| formula | symmetry | case | theory | result | lab value |
|---|---|---|---|---|---|
| ZnTe(110) slab | - | slab thickness = 8.7 Å | DFT (PBE) | EA 3.49 eV | ZnTe (F-43m): electron affinity = 3.5 eV (approximate value) |
| ordered HfS1.25Se0.5Te0.25 | Cm | - | HSE06 hybrid DFT | calculated energy band gap 0.76 eV | - |